Calculated properties

LDA gives VSi2 (Fm-3m, #225) a density of states N(E) averaged over approximately E_F ± 0.2 eV of 1.048 states/eV per atom, a ⟨v_F⟩ of 3.726 10⁵ m/s and a largest atomic spin magnetic moment of 0.000 μB. MS2 predicts that ScAl2GeNO (R-3m, #166) has a calculated VBM–CBM gap of 0.00 eV. r²SCAN gives Co2Pt2Ni (Imm2, #44) a net magnetization of 1.06 μB/atom. HSE06 gives ordered Sn0.2Si0.8 (I4_1/amd, #141) a calculated min. direct gap of 0.782 eV, a Voigt–Reuss–Hill shear modulus of 55.69 GPa, a VRH Young's modulus of 136.6 GPa, an elastic constant C11 of 165.2 GPa, an elastic constant C12 of 29.19 GPa and an elastic constant C13 of 54.47 GPa. HSE06+D3 predicts that C4H12Br4CuN2 (C2/c) (remark: without LO-TO splitting) has a top zone-centre optical mode of 3308 cm⁻¹. HSE06 gives ordered Zr1.5Ti0.5CSn (P3m1, #156) (+2.4% axial strain in the [11-20] direction) a calculated VBM–CBM gap of 0.00 eV. rev-vdW-DF2 gives ZnCd2Sn3O6 (P4mm, #99) (at a pressure of 2 GPa) a unit-cell parameter a of 3.985 Å, a unit-cell edge length c of 12.14 Å, a theoretical density of 6.392 g/cm³, an average nearest-neighbor distance of 2.183 Å, a distance from tin to the closest atom in its first coordination shell of 2.228 Å and a largest Sn–ligand distance in the first coordination shell of 2.337 Å. GGA-PBEsol gives SnPo (F-43m, #216) a density of states N(E) averaged over approximately E_F ± 0.2 eV of 0.367 states/eV per atom, a ⟨v_F⟩ of 4.571 10⁵ m/s, an elastic constant C11 of 23.13 GPa, an elastic constant C12 of 26.46 GPa and an elastic constant C44 of -10.98 GPa.